First-principles data

DFT (PBE) gives Pt2RhGa (P4/nmm, #129) a total magnetic moment per atom of 0.00 μB/atom. DFT (PBE) gives YHf2W6 (P-3m1) a total magnetic moment per atom of 0.00 μB/atom.